At the DFT-LDA level, monoclinic hafnium tin sulfide HfSnS4 [C2/m, No. 12] shows a density of states within about 0.2 eV of the Fermi level of 0.102 states/eV per atom.
According to r²SCAN, monoclinic strontium cadmium yttrium telluride SrCd2YTe4 [P2/m, No. 10] has a density of states within about 0.2 eV of the Fermi level of 0.503 states/eV per atom, a shear modulus (Hill average) of 16.00 GPa, a Young's modulus (Hill average) of 42.24 GPa, a Poisson's ratio (Hill average) of 0.320, a longitudinal speed of sound in a polycrystal of 3.207 km/s and a transverse speed of sound in a polycrystal of 1.649 km/s.
According to GGA-PBEsol, rhombohedral intermetallic La4Zn2Mg [R-3m, No. 166] has a density of states within about 0.2 eV of the Fermi level of 1.171 states/eV per atom.
According to HSE, tetragonal intermetallic Ti2NiLi5 [I4/mmm, No. 139] has a density of states within about 0.2 eV of the Fermi level of 0.545 states/eV per atom.
According to HISS, La3Ni2N3P2 [I4/mmm] has a density of states within about 0.2 eV of the Fermi level of 0.220 states/eV per atom.
At the r2SCAN-L level, trigonal intermetallic Li3ScBi2 [P-3m1, No. 164] (on the lattice of Li3YBi2) shows a density of states within about 0.2 eV of the Fermi level of 0.140 states/eV per atom.
At the HSE level, orthorhombic intermetallic IrRhNiAg [Cmm2, No. 35] shows a density of states within about 0.2 eV of the Fermi level of 0.460 states/eV per atom, a spin polarisation near the Fermi level of -23.70 % and a largest spin moment on one atom of 1.275 μB.
At the r2SCAN+D3(BJ) level, Te3As4 [R-3m] (+1.2% biaxial strain in the (0001) plane) (remark: doubtful: the average over energy may be far from the value at the Fermi level itself, and can even change the other way) shows a density of states within about 0.2 eV of the Fermi level of 0.083 states/eV per atom.
According to SCAN, Ir3Ni2Cu [P3m1] has a density of states within about 0.2 eV of the Fermi level of 1.166 states/eV per atom.
According to LAK, Mn2IrCo2PdGa2 [P-4m2] has a density of states within about 0.2 eV of the Fermi level of 0.345 states/eV per atom, a spin polarisation near the Fermi level of 0.99 % and a largest spin moment on one atom of 3.633 μB.
At the r²SCAN level, hexagonal magnesium zinc silicide Mg3Zn4Si2 [P-62m, No. 189] shows a density of states within about 0.2 eV of the Fermi level of 0.344 states/eV per atom.
At the SCAN level, hexagonal intermetallic Sc3NiGa2Al3 [P-62m, No. 189] shows a density of states within about 0.2 eV of the Fermi level of 0.281 states/eV per atom.
According to TM, tetragonal Ru2PtNiBa2Ge4 [P-4m2, No. 115] (+2.25% biaxial strain in the (001) plane, other dimensions held) has a density of states within about 0.2 eV of the Fermi level of 0.411 states/eV per atom.
At the GGA-PBEsol level, tetragonal intermetallic NiAu3In [I4mm, No. 107] shows a density of states within about 0.2 eV of the Fermi level of 0.528 states/eV per atom.
At the GGA-PBEsol level, ScVIr6 [P4/mmm] (+2.25% shear strain between [100] and [001]) shows a density of states within about 0.2 eV of the Fermi level of 0.756 states/eV per atom, an energy relative to the unstrained cell of 5.430 meV/atom and a shear stress of 5.428 GPa.
At the rSCAN level, L12 Pd3Ti (-3.6% uniaxial strain along [111]) shows a density of states within about 0.2 eV of the Fermi level of 0.517 states/eV per atom, a mean Fermi velocity of 2.335 10⁵ m/s, an energy relative to the unstrained cell of 19.54 meV/atom and a uniaxial stress, positive in tension of -11.47 GPa.
According to r²SCAN, hexagonal GaZr4SiC2 [P-6m2, No. 187] (+2.4% biaxial strain in the (10-10) plane) has a density of states within about 0.2 eV of the Fermi level of 0.355 states/eV per atom, an energy relative to the unstrained cell of 16.98 meV/atom and a mean in-plane stress, positive in tension of 6.613 GPa.
According to mBEEF, tetragonal intermetallic Sr2Zn3Ga4Pb [P-4m2, No. 115] (+1.6% uniaxial strain along [110], other dimensions held) has a density of states within about 0.2 eV of the Fermi level of 0.330 states/eV per atom.
At the r²SCAN level, Sn2Mg2SeTe3 [R-3m] shows a density of states within about 0.2 eV of the Fermi level of 0.029 states/eV per atom.
According to GGA-PBEsol, tetragonal tantalum ruthenium germanide Ta5RuGe2 [P-4m2, No. 115] has a density of states within about 0.2 eV of the Fermi level of 0.424 states/eV per atom, a shear modulus (Hill average) of 108.7 GPa, a Young's modulus (Hill average) of 279.7 GPa, an elastic constant C11 of 387.9 GPa, an elastic constant C12 of 127.3 GPa and an elastic constant C13 of 121.4 GPa.
According to DFT-LDA, orthorhombic vanadium molybdenum germanide V3Mo3Ge2 [Pmm2, No. 25] (on the lattice of V3Cr3Ge2) has a density of states within about 0.2 eV of the Fermi level of 0.353 states/eV per atom.
At the optB88-vdW level, tetragonal intermetallic RhCo2Ir2Al5 [P4/mmm, No. 123] shows a density of states within about 0.2 eV of the Fermi level of 0.259 states/eV per atom, a spin polarisation near the Fermi level of 12.85 % and a largest spin moment on one atom of 0.377 μB.
At the GGA-PBEsol level, tetragonal intermetallic PtPdAuGa [P4mm, No. 99] shows a density of states within about 0.2 eV of the Fermi level of 0.284 states/eV per atom, a mean Fermi velocity of 8.583 10⁵ m/s, a shear modulus (Hill average) of 48.61 GPa, a Young's modulus (Hill average) of 134.6 GPa, an elastic constant C11 of 253.1 GPa and an elastic constant C12 of 153.8 GPa.
According to GGA-PBEsol, tetragonal intermetallic Ti3AuIn2 [P4/mmm, No. 123] has a density of states within about 0.2 eV of the Fermi level of 0.910 states/eV per atom.
According to DFT-LDA, V2MoAl [P42/mmc] (-0.5% uniaxial strain along [110]) has a density of states within about 0.2 eV of the Fermi level of 1.464 states/eV per atom.
At the SCAN level, trigonal tungsten titanium oxide WTi2O6 [P-31m, No. 162] shows a density of states within about 0.2 eV of the Fermi level of 0.333 states/eV per atom, a spin polarisation near the Fermi level of 84.49 % and a largest spin moment on one atom of 1.135 μB.
According to rev-vdW-DF2, monoclinic calcium lanthanum yttrium telluride CaLaY2Te4 [P2/m, No. 10] has a density of states within about 0.2 eV of the Fermi level of 0.513 states/eV per atom.
At the r²SCAN level, trigonal cobalt aluminum silicide Co2AlSi2 [P-3m1, No. 164] shows a density of states within about 0.2 eV of the Fermi level of 0.284 states/eV per atom.
At the TM level, tetragonal intermetallic Cu8Sn [I4/mmm, No. 139] shows a density of states within about 0.2 eV of the Fermi level of 0.297 states/eV per atom.
At the GGA-PBEsol level, orthorhombic intermetallic NiCu5 [Cmmm, No. 65] (at 10 GPa) shows a density of states within about 0.2 eV of the Fermi level of 0.370 states/eV per atom.
According to optB86b-vdW, A15 niobium-three-tin (+2.4% uniaxial strain along [001]) has a density of states within about 0.2 eV of the Fermi level of 1.244 states/eV per atom.
At the r²SCAN level, cubic intermetallic ZrFeCo4 [F-43m, No. 216] shows a density of states within about 0.2 eV of the Fermi level of 0.744 states/eV per atom, a spin polarisation near the Fermi level of -44.79 % and a largest spin moment on one atom of 3.106 μB.